Computed values

When Sb replacing Sn (site 4 of 4) in Ag9Cu3Sn4 [Pm, monoclinic] (1 out of 8) is calculated with r²SCAN+SOC, the density of electronic states g(E) within roughly 0.4 eV on either side of the Fermi level is 0.270 states/eV per atom.
When neutral antisite Rh on the Ti sublattice (next to 8 Ti) in Rh3Ti5 [Im-3m, cubic] (cell size N_atoms = 32) is calculated with OFR2, the density of electronic states g(E) within roughly 0.4 eV on either side of the Fermi level is 1.031 states/eV per atom.
We ran r2SCAN on a neutral Ta vacancy (site 3 of 5) in Ta5VC3 [P3m1] (36-atom cell) and found that its density of electronic states g(E) within roughly 0.4 eV on either side of the Fermi level is 0.404 states/eV per atom.
When AlV3 [Pm-3n, cubic] is calculated with SOGGA, the density of electronic states g(E) within roughly 0.4 eV on either side of the Fermi level is 1.507 states/eV per atom.
When the neutral Se vacancy (site 1 of 3) in Mo2Se3Te [Pm, monoclinic] (cell size N_atoms = 24) is calculated with rVV10, the density of electronic states g(E) within roughly 0.4 eV on either side of the Fermi level is 0.432 states/eV per atom.
We ran PBEsol on a neutral U vacancy in UAsSb [P4/nmm] (24-atom cell) and found that its density of electronic states g(E) within roughly 0.4 eV on either side of the Fermi level is 1.809 states/eV per atom, its spin polarization near EF is 18.14 % and its maximum atom-resolved spin moment is 1.603 μ_B.
We ran PBEsol on Hf3Mg3Zr [P6_3/m, hexagonal] and found that its density of electronic states g(E) within roughly 0.4 eV on either side of the Fermi level is 0.858 states/eV per atom, its VRH shear modulus G is 38.70 GPa, its Young's modulus (Voigt–Reuss–Hill average) is 99.26 GPa, its C11 is 127.7 GPa, its C12 is 57.07 GPa and its C13 is 40.83 GPa.
When Ti replacing Sc in Ga3Ge2RuSc3 [P31m, trigonal] (1 out of 9) is calculated with PBEsol, the density of electronic states g(E) within roughly 0.4 eV on either side of the Fermi level is 0.336 states/eV per atom.